Calculated properties

| compound | space group | system | theory | remark | result |
|---|---|---|---|---|---|
| ZrVAg | P4/nmm | (110) face, 8.6 Å slab | r2SCAN meta-GGA | - | WF 4.0 eV |
| NbRh3 | Pm-3m | substitutional platinum on the rhodium site (Pt_Rh), dopant: Pt, 16.7% | r2SCAN meta-GGA | doubtful: the average over energy may be far from the value at the Fermi level itself, and can even change the other way | electronic density of states near the Fermi level (within about 0.4 eV) 0.573 states/eV per atom |
| YPd2Si2 | - | (100) film, about 8 Å thick, with Ni for the outermost Pd | HSE06 hybrid DFT | - | WF 4.1 eV |
| Sc10Ag8SnSi | I4/mmm | - | r2SCAN meta-GGA | - | calculated density 6.054 g/cm^3; average nearest-neighbor distance ⟨d_NN⟩ 2.953 Å; a 4.845 Å; c 34.10 Å; average distance d_avg from Si to the 8 nearest atoms 2.973 Å; average distance d_avg from Sn to the 8 nearest atoms 2.973 Å |
| Ga2Al5P4Sb3 | R3m | - | r²SCAN+SOC | - | ΔH_f -0.4 eV atom⁻¹ |
| UB2O6 | C2 | 2D form, 1 monolayer | r²SCAN+D3(BJ) | - | ionization energy 8.2 eV |
| rhombohedral graphite (C) | - | lithium substitutional (Li_C), on 1 of 64 sublattice sites | TM | doubtful: the cell's symmetry or starting geometry may have kept it from a lower structure | M_tot per cell 2.945 μ_B; highest spin moment of any atom 0.421 μ_B |
| Zn2GeTe4 | I-42m | - | WC | - | harmonic average of the effective mass of holes over crystal directions 0.332 mₑ |